Calculated properties

formula; symmetry; method; result
YSc3Pd8Sn4; R-3m; DFT-r2SCAN; "Y 4d electron count per atom (filled states) 2.0; band center ε_4d − EF of occupied Y states -2.77 eV; Sc 3d electron count per atom (filled states) 1.7; band center ε_3d − EF of occupied Sc states -2.65 eV; Pd 4d electron count per atom (filled states) 9.3; band center ε_4d − EF of occupied Pd states -3.44 eV"
KCr3(SO4)2(OH)6; R-3m; r²SCAN+U; "K 3p electron count per atom (filled states) 6.0; occupied K 3p band center relative to the valence band maximum -11.67 eV; Cr 3d electron count per atom (filled states) 4.0; occupied Cr 3d band center relative to the valence band maximum -2.49 eV; H 1s electron count per atom (filled states) 0.3; occupied H 1s band center relative to the valence band maximum -6.75 eV"